GeTeS4 (Cmmm, No. 65) / GGA-PBEsol / formation enthalpy 0.10 eV per atom
ordered NiS0.5Se0.5 (P-6m2, No. 187) / MACE-MPA-0 (machine-learned potential) / formation enthalpy -0.24 eV per atom
Mn6OsPtN2 (P4/mmm) / LAK (remark: doubtful) / N(E) within ~0.2 eV of E_F 0.439 states/eV per atom / spin polarisation near the Fermi level 30.01 % / largest local spin magnetic moment μ_spin 3.548 μB
InGaAlN3 (Cm, No. 8) / HSE06@PBE / calculated energy band gap 2.22 eV